spinel MnFe2O4 [Fd-3m, No. 227] by r²SCAN+U -> lowest energy change on exchanging the positions of two dissimilar atoms 0.46 eV
Y2Ir2Al [Immm, No. 71], elements: metals by PBEsol -> lowest energy change on exchanging the positions of two dissimilar atoms 1.86 eV
Li2CdSnS4 [Pmn21] by r²SCAN+rVV10 -> lowest energy change on exchanging the positions of two dissimilar atoms 0.28 eV
MgCdZn2Te4 [I-4], elements: metals by r2SCAN -> lowest energy change on exchanging the positions of two dissimilar atoms 0.00 eV
V6FeAl [Pm-3, No. 200] by r2SCAN -> lowest energy change on exchanging the positions of two dissimilar atoms 0.10 eV
Gd2TeO6 [P212121] by r2SCAN -> lowest energy change on exchanging the positions of two dissimilar atoms 4.79 eV
stannite-type Cu2MgSnS4 by r2SCAN -> lowest energy change on exchanging the positions of two dissimilar atoms 0.25 eV
Tm5Rh2In4 [Pbam], elements: metals by r2SCAN -> lowest energy change on exchanging the positions of two dissimilar atoms 1.53 eV